| Compound | Case | Functional | Remark | Thermochemical threshold energy at 0 K [eV] |
|---|---|---|---|---|
| gas-phase dissociative electron attachment e⁻ + CuCp(OH2) → CuCp⁻ + H2O | - | PBE0-D3(BJ)//ωB97X-D3(BJ) | not checked against measurements; a structure keeps a stray imaginary mode | -0.03 |
| gas-phase electron-impact dissociative ionization WCl2(OH) + e⁻ → Cl⁺ + WCl(OH) + 2e⁻ | - | B2GP-PLYP-D3(BJ)//ωB97X-D3(BJ) | not checked against measurements; a ground state's spin is unsure | 17.11 |
| gas-phase dissociative electron attachment e⁻ + GaMe3(SMe2) → GaMe2(SMe2)⁻ (as loosely held pieces) + CH3 | - | PBE0-D3(BJ)//ωB97X-D3(BJ) | not checked against measurements | 2.55 |
| gas-phase electron-impact dissociative ionization PH2Br + e⁻ → H⁺ + PHBr + 2e⁻ | - | ωB97M-V//ωB97X-D3(BJ) | not checked against measurements | 16.73 |
| gas-phase dissociative ionization e⁻ + Si(OMe)3(OtBu) → Si(OMe)2(OtBu) + OCH3⁺ (rearranged) + 2 e⁻ | - | r²SCAN-D4//ωB97X-D3(BJ) | not checked against measurements | 12.41 |
| gas-phase ion-pair formation e⁻ + HfEt(NMe2)3 → Hf(NMe2)3⁺ + C2H5⁻ + e⁻ | - | ωB97M-V//ωB97X-D3(BJ) | not checked against measurements | 8.77 |
| gas-phase dissociative ionization e⁻ + MoO2EtCl → Mo(O)EtCl + O⁺ + 2 e⁻ | - | CCSD(T)//ωB97X-D3(BJ) | not checked against measurements; a large triples correction; a ground state's spin is unsure | 20.01 |
| dipolar dissociation (DD) channel e⁻ + TaOI → I⁻ + [TaO]⁺ + e⁻ (gas phase) | - | r²SCAN-D4//ωB97X-D3(BJ) | not checked against measurements; a ground state's spin is unsure | 7.99 |
| gas-phase dissociative electron attachment e⁻ + HfMe → Hf + CH3⁻ | - | CCSD(T)//ωB97X-D3(BJ) | not checked against measurements; an atom's spin-orbit lowering may be too small | 2.91 |
| gas-phase dissociative electron attachment e⁻ + AlMe2(OH) → AlMe2⁻ + OH | - | PBE0-D3(BJ)//ωB97X-D3(BJ) | not checked against measurements | 4.59 |
| reaction Si(CF3)(g) + e⁻ → Si(g) + CF3⁺(g) + 2e⁻ | - | ωB97M-V//ωB97X-D3(BJ) | not checked against measurements | 11.84 |
| reaction CH3CHF2(g) + e⁻ → CHF2⁻(g) + CH3(g) | parent molecule: 1,1-difluoroethane | PBE0-D3(BJ)//ωB97X-D3(BJ) | not checked against measurements | 3.51 |
| gas-phase ion-pair formation e⁻ + SiCl2(NMe3) → SiCl(NMe3)⁺ + Cl⁻ + e⁻ | - | r²SCAN-D4//ωB97X-D3(BJ) | not checked against measurements | 6.79 |
| gas-phase dissociative ionization e⁻ + SiH2Ph → SiH2 + Ph⁺ + 2 e⁻ | - | PBE0-D3(BJ)//ωB97X-D3(BJ) | not checked against measurements | 11.65 |
| gas-phase dissociative ionization e⁻ + Mg(NH2)(OiPr) → Mg(NH2)⁺ + OiPr + 2 e⁻ | - | ωB97M-V//ωB97X-D3(BJ) | not checked against measurements | 11.18 |
| In(NH2)2 + F⁻ channel of DEA to gaseous InF(NH2)2 | - | ωB97M-V//ωB97X-D3(BJ) | not checked against measurements | 1.58 |
| electron-impact cracking of Mo(O)HCl gas to Mo(O)H⁺ + Cl + 2e⁻ | - | CCSD(T)//ωB97X-D3(BJ) | not checked against measurements; some of this molecule's thresholds have a large triples correction | 12.51 |
| the gas-phase dissociative ionization e⁻ + SH(OEt) → SH⁺ + OEt + 2 e⁻ | - | CCSD(T)//ωB97X-D3(BJ) | not checked against measurements; a structure keeps a stray imaginary mode | 12.89 |
| gas-phase ion-pair formation e⁻ + BCl2(NEt2) → BCl2⁻ + NEt2⁺ (rearranged) + e⁻ | - | PBE0-D3(BJ)//ωB97X-D3(BJ) | not checked against measurements | 9.17 |
| gas-phase ion-pair formation e⁻ + Mn(MeCp)(CO)3 → Mn(CO)3⁺ + MeCp⁻ + e⁻ | - | PBE0-D3(BJ)//ωB97X-D3(BJ) | not checked against measurements; the double hybrid and the other functionals disagree | 9.54 |
| gas-phase dissociative electron attachment e⁻ + Nb(O)Me → NbO⁻ + CH3 | - | B2GP-PLYP-D3(BJ)//ωB97X-D3(BJ) | not checked against measurements; spin-contaminated | 1.54 |
| GeF2I + F⁻ channel of DEA to gaseous GeF3I | - | ωB97M-V//ωB97X-D3(BJ) | not checked against measurements | 1.70 |
| the gas-phase dissociative electron attachment e⁻ + CH2FCHF2 → CH2FCF2⁻ (as loosely held pieces) + H | parent molecule: 1,1,2-trifluoroethane | r²SCAN-D4//ωB97X-D3(BJ) | not checked against measurements | 2.02 |
| the gas-phase dissociative ionization e⁻ + TiCl(OMe) → TiCl + OCH3⁺ (rearranged) + 2 e⁻ | - | CCSD(T)//ωB97X-D3(BJ) | not checked against measurements | 12.25 |